ilmenite lithium metaniobate, fluorine on the oxygen site, 1 in 24
functional: GGA-PBEsol
substitution energy: 0.47 eV